Simulation summary

We ran r2SCAN molecular dynamics on one impact of a neutral 25 eV Ar atom on β-Si₃N₄ (0001) with 6.0 NH₂ and 6.0 NH per square nanometre, in which 6.0 NH₂ per square nanometre have been exchanged for Cl (incident along the normal, on a line that passes 0.08 Å from H 0.7 Å above the top and 0.49 Å from N 0.1 Å below the top, slab at 0 K, depths below the host's highest atom, negative above it) (remark: one trajectory, not a mean) and found that its depth coordinate of the projectile at time 1.2 fs is -4.60 Å, its depth coordinate of the projectile at time 7.1 fs is -3.95 Å, its depth coordinate of the projectile at time 13 fs is -3.31 Å, its depth coordinate of the projectile at time 19 fs is -2.66 Å, its depth coordinate of the projectile at time 25.1 fs is -2.04 Å and its depth coordinate of the projectile at time 32.7 fs is -1.38 Å. When the first transition state in the aqueous oxidation of the Si-H bond of SiH(GeH3)2-H (a cluster model of SiGe) by H2O2 with F⁻ (3 further explicit waters, etchant at 1 mol/L, its parts already together, multistep oxidation; at this point: Si-O forms and 2 H transfers) is calculated with B3LYP-D4/C-PCM, the Si–H distance to the leaving group is 1.485 Å, the magnitude of the imaginary frequency ν‡ is 121 cm^-1, the Si-O distance (forming bond) is 2.260 Å and the ∠(forming bond, bond to LG) is 80 deg.